Computed values

- tetragonal Rb3CsTe2 (P-4m2): DFT (LDA) (remark: doubtful: it includes the strain energy of another functional's geometry) formation energy -1.07 eV per atom
- BaAgInGa2 (Imm2): DFT-PBEsol formation energy -0.40 eV per atom